* amorphous In-Ga-Zn oxide (In:Ga:Zn = 2:3:1), nearest metal to an H on metal at an O vacancy holding one H (charge -1; with two electrons trapped on metals): r²SCAN (remark: such values missed their lab check; a learned potential made the glass; most sites may ionize in a larger cell; some sites aren't minima in HSE06; some sites include a lasting rearrangement of the glass; most sites are probably less stable than at charge +1) size of the quadrupole coupling C_Q of ⁷¹Ga (mean over 21 sites where that is Ga) 21.7 MHz, size of the quadrupole coupling C_Q of ⁷¹Ga (lowest of 21 sites where that is Ga) 7.8 MHz, size of the quadrupole coupling C_Q of ⁷¹Ga (highest of 21 sites where that is Ga) 37.6 MHz, scatter (1σ) of the size of the quadrupole coupling C_Q of ⁷¹Ga (over 21 sites where that is Ga) 8.5 MHz, size of the quadrupole coupling C_Q of ⁷¹Ga (mean over the 11 sites where it's bonded to 3 O and 1 H) 24.8 MHz, size of the quadrupole coupling C_Q of ⁷¹Ga (mean over the 10 sites where it's bonded to 4 O and 1 H) 18.2 MHz